PBE gives monoclinic Nb6AsP5 (space group #5) (+1% uniaxial strain along [100]) an atomic volume of 16.3 Å³ per atom.